Simulation summary

compound; space group; case; theory; result
TaNbWAl9; Fmm2; cadmium incorporated on the aluminum sublattice (Cd_Al) (next to 8 Al, 2 Nb, 1 Ta and 1 W), substituted fraction x = 1/27; optB88-vdW; DOS within ~0.4 eV of EF 0.279 states/eV per atom
CrSb3Se4S4; C2/m; -; r2SCAN+rVV10; "DOS within ~0.4 eV of EF 0.283 states/eV per atom; spin polarisation near the Fermi level -3.44 %; maximum local spin moment 2.812 Bohr magnetons; enthalpy of mixing ΔH_mix from the R-3m end members CrSb3S8 and CrSb3Se8 1.450 meV/atom"
Nb2Pt3S8Se2; P-3m1; arsenic incorporated on the selenium sublattice (As_Se), substituted fraction x = 1/6; r2SCAN+D3(BJ); DOS within ~0.4 eV of EF 0.338 states/eV per atom
tricopper silicide; C2/m; zinc incorporated on the silicon sublattice (Zn_Si), substituted fraction x = 1/8; r²SCAN; DOS within ~0.4 eV of EF 0.276 states/eV per atom